We ran r2SCAN+rVV10 on In2SiS3 [P-1] and found that its hole mass (at 13° from b) is 0.30 m_e, its hole mass (at 28° from the normal to the ab plane) is 0.42 m_e and its hole mass (at 38° from the normal to the bc plane) is 2.4 m_e.